{"formula": "amorphous-phase InGaZnO4", "case": "H atom (neighbours Zn at 1.78 Å (which has 4 O); nearest O at 2.42 and 2.59 Å) with the most spin in its sphere at interstitial H (charge 0; as H on metal; nearest metals Zn at 1.8 Å, Zn at 2.7 Å, Ga at 3.0 Å, Ga at 3.3 Å and Ga at 3.3 Å)", "xc": "LAK on r²SCAN geometries", "remark": "a learned potential made the glass; this form is never the stable one in HSE06", "s contribution to the local spin moment in the PAW sphere [electrons]": 0.290}
{"formula": "V_O near the Si4O5N2/Si(001) interface", "case": "interface 1, depth 4.7 Å into a-Si4O5N2, 2 silicon neighbors", "xc": "HSE06", "remark": "one site in one model; the defect moves or rebonds away from this site", "net spin magnetic moment in charge state +1 [Bohr magnetons]": 1, "smallest Si-Si interatomic distance across the vacant site (charge state +1) [Å]": 3.77, "maximum on-site spin moment from Hirshfeld partitioning, on Si, charge state +1 [Bohr magnetons]": 0.63}
{"formula": "gaseous tetrakis(dimethylamido)molybdenum (Mo(NMe2)4)", "case": "N atom (bonded to 2 C and Mo; one of 4 alike), free molecule", "xc": "r²SCAN ΔSCF on r²SCAN+rVV10 geometries", "remark": "its lab check passed, but lacked some of these elements", "N 1s core ionization energy (vacuum-level reference, calibrated using one measured peak) [eV]": 403.07, "N 1s CLS relative to N coordinated to 3 H in an isolated NH3 molecule [eV]": -2.45, "initial-state component of the N 1s binding energy shift with respect to N coordinated by 3 H atoms in gaseous NH3 [eV]": 0.07, "electronic relaxation part of the nitrogen 1s XPS shift, referenced to N attached to 3 H in NH3 vapour [eV]": -2.52}
{"formula": "otherwise H-terminated Si(001)-2×1", "case": "band of the Ge-Si stretch of SiH3 bonded to Ge (mixed with the motion of the slab's own bonds; one mode per cell) at the reacting site after the step SiH3Cl(g) → SiH3* + Cl* (at the two atoms of one dimer (bare Ge and bare Ge)), computational cell 2.4 nm² in area", "xc": "PBEsol", "remark": "the product may have lower forms", "harmonic frequency [cm-1]": 342}
{"formula": "isolated neutral Ni–Pt atom pair", "case": "lowest-energy state found, μ > 0 for Pt(δ+) polarity", "xc": "scalar-relativistic r²SCAN", "dipole moment at R = 0.8 Å [D]": 1.96, "dipole moment at R = 0.9 Å [D]": 1.98, "dipole moment at R = 1 Å [D]": 1.92, "dipole moment at R = 1.1 Å [D]": 1.82, "dipole moment at R = 1.2 Å [D]": 1.37, "dipole moment at R = 1.3 Å [D]": 0.76}
{"formula": "Ti(CH3)2Cp2 adsorbed on Si-terminated C54-TiSi2(111) precovered with 17.6 Ti per nm²", "case": "slab area 1.82 × 10⁻¹⁴ cm² per cell", "xc": "rev-vdW-DF2", "remark": "this method missed its lab check on clean surfaces; the program warned about an electronic state; it may split as it lands", "surface binding energy of the adsorbate, Eb (negative if bound) [eV]": -2.85}
{"formula": "the reaction AlI* → Al* + I* on Mo(111)", "xc": "r²SCAN+rVV10//rev-vdW-DF2", "remark": "the same calculation in rev-vdW-DF2 missed its lab check; the saddle is mainly another motion than the bond's breaking", "activation barrier relative to the adsorbed reactant [eV]": 0.03, "ETS relative to the gas-phase reactant [eV]": -4.43}
{"formula": "second intermediate in the aqueous cleavage of the Ti-O bond of TiF3-OTi(OH)3 (a cluster model of TiO2) by F⁻", "case": "3 further explicit waters, etchant at 1 mol/L, a path on which the metal first binds the new group; at this point: with the bond whole and a new group other than water on the metal", "xc": "B3LYP-D4/C-PCM", "Ti-O bond distance (bond to the leaving group) [Å]": 2.025}